Calculated properties

Calculations on monoclinic rubidium cerium thorium selenide (Rb₃Ce₂ThSe₆) (space group C2/m) with r2SCAN+rVV10 yield a Th 5f orbital occupancy per atom of 0.6, a thorium 5f band centre (filled states only, Fermi level at zero) of -3.38 eV, a Se 4p orbital occupancy per atom of 4.8 and a selenium 4p band centre (filled states only, Fermi level at zero) of -3.90 eV.
With r2SCAN+rVV10, we obtain for rhombohedral lanthanum iridium sulfide (La₂IrS) (space group R3̄m) a S 3p orbital occupancy per atom of 4.6 and a sulfur 3p band centre (filled states only, Fermi level at zero) of -3.94 eV.
Calculations on KLiCu2Te2 (space group C2/m) with r2SCAN yield a K 3p orbital occupancy per atom of 6.0, a normalized first moment of the occupied K 3p projected density of states about the VBM of -15.07 eV, a Cu 3d orbital occupancy per atom of 9.8, a normalized first moment of the occupied Cu 3d projected density of states about the VBM of -2.64 eV, a Te 5s orbital occupancy per atom of 1.8 and a normalized first moment of the occupied Te 5s projected density of states about the VBM of -11.56 eV.
With r2SCAN+U, we obtain for monoclinic bismuth copper oxide (Bi₂Cu₃O₈) (space group P2₁/c) an O 2p orbital occupancy per atom of 4.9 and an oxygen 2p band centre (filled states only, Fermi level at zero) of -3.29 eV.
Calculations on Y3PtTe (space group P21/m) with r2SCAN+rVV10 yield a Te 5p orbital occupancy per atom of 4.5 and a tellurium 5p band centre (filled states only, Fermi level at zero) of -4.11 eV.
Calculations on monoclinic strontium platinum phosphide (Sr₈PtP₂) (space group C2/m) with r2SCAN yield a Pt 5d orbital occupancy per atom of 9.6, a platinum 5d band centre (filled states only, Fermi level at zero) of -2.97 eV, a P 3p orbital occupancy per atom of 5.0 and a phosphorus 3p band centre (filled states only, Fermi level at zero) of -2.36 eV.
Calculations on hexagonal barium calcium indium oxide (BaCa₂In₆O₁₂) (space group P6̄) with r2SCAN yield a Ba 5p orbital occupancy per atom of 5.9, a normalized first moment of the occupied Ba 5p projected density of states about the VBM of -10.97 eV, an In 5s orbital occupancy per atom of 0.6, a normalized first moment of the occupied In 5s projected density of states about the VBM of -4.32 eV, an In 5p orbital occupancy per atom of 0.8 and a normalized first moment of the occupied In 5p projected density of states about the VBM of -2.53 eV.
Calculations on trigonal barium bismuth zinc oxide (Ba₃Bi₂ZnO₉) (space group P3̄m1) with r2SCAN yield a Ba 5p orbital occupancy per atom of 5.9, a barium 5p band centre (filled states only, Fermi level at zero) of -10.50 eV, a Bi 6s orbital occupancy per atom of 1.0, a bismuth 6s band centre (filled states only, Fermi level at zero) of -8.79 eV, a Bi 6p orbital occupancy per atom of 1.1 and a bismuth 6p band centre (filled states only, Fermi level at zero) of -3.98 eV.
Calculations on RbNp2Cl8 (space group P-1) with r2SCAN+U yield a Rb 4p orbital occupancy per atom of 6.0, a rubidium 4p band centre (filled states only, Fermi level at zero) of -9.65 eV, a Np 6d orbital occupancy per atom of 1.9, a Np 5f orbital occupancy per atom of 3.9, a neptunium 5f band centre (filled states only, Fermi level at zero) of -1.27 eV and a Cl 3p orbital occupancy per atom of 5.4.
With r2SCAN, we obtain for BeInF5 (space group C2/c) an In 5s orbital occupancy per atom of 0.4, a normalized first moment of the occupied In 5s projected density of states about the VBM of -4.38 eV, an In 5p orbital occupancy per atom of 0.5, a normalized first moment of the occupied In 5p projected density of states about the VBM of -2.53 eV, a F 2p orbital occupancy per atom of 5.6 and a normalized first moment of the occupied F 2p projected density of states about the VBM of -1.34 eV.
With r2SCAN, we obtain for hexagonal barium cerium nitride (BaCeN₂) (space group P6₃/mmc) a N 2p orbital occupancy per atom of 4.1 and a normalized first moment of the occupied N 2p projected density of states about the VBM of -1.32 eV.
With r2SCAN+rVV10, we obtain for La6As2Te3S (space group C2/m) a La 5d orbital occupancy per atom of 2.1, a La 4f orbital occupancy per atom of 0.2, a lanthanum 4f band centre (filled states only, Fermi level at zero) of -2.26 eV, an As 4s orbital occupancy per atom of 1.5, an arsenic 4s band centre (filled states only, Fermi level at zero) of -10.62 eV and an As 4p orbital occupancy per atom of 3.7.
Calculations on monoclinic Cu2 Rh1 S1 Se2 (space group C2/m) with r2SCAN yield a S 3p orbital occupancy per atom of 4.5 and a sulfur 3p band centre (filled states only, Fermi level at zero) of -4.03 eV.
Calculations on monoclinic intermetallic Au₄Zn₂Sn₃ (space group C2/m) with r2SCAN yield a Sn 5p orbital occupancy per atom of 2.7 and a tin 5p band centre (filled states only, Fermi level at zero) of -3.40 eV.
Calculations on TiPt5Si (space group P4/mmm) with r2SCAN yield a Ti 3d orbital occupancy per atom of 2.7, a titanium 3d band centre (filled states only, Fermi level at zero) of -3.59 eV, a Pt 5d orbital occupancy per atom of 9.0, a platinum 5d band centre (filled states only, Fermi level at zero) of -4.31 eV, a Si 3p orbital occupancy per atom of 2.9 and a silicon 3p band centre (filled states only, Fermi level at zero) of -5.62 eV.
With r2SCAN, we obtain for hexagonal intermetallic YAu₂Ga (space group P6₃/mmc) an Y 4d orbital occupancy per atom of 2.1, an yttrium 4d band centre (filled states only, Fermi level at zero) of -3.12 eV, an Au 5d orbital occupancy per atom of 9.6, a gold 5d band centre (filled states only, Fermi level at zero) of -5.27 eV, a Ga 4s orbital occupancy per atom of 1.3 and a gallium 4s band centre (filled states only, Fermi level at zero) of -6.79 eV.
Calculations on Rb3KMn2Cl8 (space group P-3m1) with r2SCAN+U+rVV10 yield a Rb 4p orbital occupancy per atom of 6.0, a normalized first moment of the occupied Rb 4p projected density of states about the VBM of -9.51 eV, a K 3p orbital occupancy per atom of 6.0, a normalized first moment of the occupied K 3p projected density of states about the VBM of -11.64 eV, a Mn 3d orbital occupancy per atom of 5.2 and a normalized first moment of the occupied Mn 3d projected density of states about the VBM of -2.25 eV.
With r2SCAN, we obtain for tetragonal lanthanum ruthenium phosphide (LaRu₄P₃) (space group P4/mmm) a P 3p orbital occupancy per atom of 3.3 and a phosphorus 3p band centre (filled states only, Fermi level at zero) of -4.94 eV.
With r2SCAN, we obtain for cubic rubidium potassium palladium fluoride (Rb₄KPd₃F₁₂) (space group Im3̄m) a F 2p orbital occupancy per atom of 5.7 and a fluorine 2p band centre (filled states only, Fermi level at zero) of -4.35 eV.
Calculations on monoclinic barium cerium rhodium oxide (Ba₄CeRh₃O₁₂) (space group C2/m) with r2SCAN yield a Ba 5p orbital occupancy per atom of 5.9, a barium 5p band centre (filled states only, Fermi level at zero) of -11.76 eV, a Ce 5d orbital occupancy per atom of 1.7, a cerium 5d band centre (filled states only, Fermi level at zero) of -3.63 eV, a Ce 4f orbital occupancy per atom of 1.0 and a cerium 4f band centre (filled states only, Fermi level at zero) of -2.14 eV.
Calculations on C13H8BrI2NO (space group P-1) with r2SCAN+rVV10 yield a N 2p orbital occupancy per atom of 3.5, a normalized first moment of the occupied N 2p projected density of states about the VBM of -4.44 eV, an I 5p orbital occupancy per atom of 4.9, a normalized first moment of the occupied I 5p projected density of states about the VBM of -1.93 eV, a Br 4p orbital occupancy per atom of 5.0 and a normalized first moment of the occupied Br 4p projected density of states about the VBM of -2.69 eV.
Calculations on monoclinic barium platinum silicide (BaPt₂Si₂) (space group C2/c) with r2SCAN yield a Ba 5p orbital occupancy per atom of 6.0, a barium 5p band centre (filled states only, Fermi level at zero) of -13.68 eV, a Pt 5d orbital occupancy per atom of 9.0, a platinum 5d band centre (filled states only, Fermi level at zero) of -4.25 eV, a Si 3p orbital occupancy per atom of 3.0 and a silicon 3p band centre (filled states only, Fermi level at zero) of -3.85 eV.
Calculations on orthorhombic Ce3 O3 S2 (space group Pnma) with r2SCAN yield a S 3p orbital occupancy per atom of 4.6 and a sulfur 3p band centre (filled states only, Fermi level at zero) of -2.88 eV.
With r2SCAN, we obtain for apatite-type calcium vanadate fluoride a V 3d orbital occupancy per atom of 3.0, a normalized first moment of the occupied V 3d projected density of states about the VBM of -2.77 eV, an O 2p orbital occupancy per atom of 5.0, a normalized first moment of the occupied O 2p projected density of states about the VBM of -1.66 eV, a F 2p orbital occupancy per atom of 5.8 and a normalized first moment of the occupied F 2p projected density of states about the VBM of -2.45 eV.